Compound & System & Method & Remark & Result \\
\hline
the reaction C2* → 2 C* on Ru(10-15) & - & rev-vdW-DF2 & this method missed its lab check & E$_{TS}$ − E$_{IS}$, with the adsorbed reactant as initial state 1.76 eV \\
InGaZnO$_4$ quenched into the amorphous state at 3 K ps⁻¹ & O atom (bonded to 2 In, 1 Ga and 1 Zn; 3.20 Å from the defect) at interstitial H (charge -1; as H on metal; nearest metals In at 1.9 Å, Zn at 1.9 Å, Zn at 2.5 Å, In at 3.2 Å and In at 3.3 Å) & LAK on r²SCAN geometries & such values missed their lab check; a learned potential made the glass; usually not the lowest form at this charge; includes a lasting rearrangement of the glass & ¹⁷O QCC (C_Q) 1.18 MHz \\
O vacancy in the vicinity of the a-InGaZn$_4$O$_7$/a-Al$_2$O$_3$ interface & a-InGaZn$_4$O$_7$ side of interface 1, d = 2.2 Å & HSE06 & one site in one model; the glass itself may hold the carrier; a lower structure may be missing; this method missed its lab check & trap energy E$_T$ − E$_V$ for the +2/0 transition, with respect to the a-InGaZn$_4$O$_7$ valence band 1.93 eV \\
Mo (110), bare & reaction MoO2Cl2 → MoO2Cl* + Cl* at a full inhibitor layer of 1-hexyne (bound by BuCCH → C6H9* + ½ H2; 5.9 per nm²), 1.54 nm² supercell, gas pressure 10 Pa & transition-state theory on rev-vdW-DF2//r²SCAN+rVV10 & not checked against measurements; from a constrained structure, not a true saddle; the inhibitors move aside, over an unknown barrier; the top may be a constrained point on the way into the layer; with estimated vibrations & k$_B$ T² d ln k/dT for the reaction from the adsorbed state at 400 °C 2.44 eV; decadic logarithm of the rate coefficient in s⁻¹ for reaction out of the adsorbed state at 400 °C -6.5; log10 of the rate constant of the reverse reaction in s⁻¹ at 400 °C -1.3; log10 of the one-way (forward) rate per site in s⁻¹ at 400 °C, with no reverse reaction -16.9 \\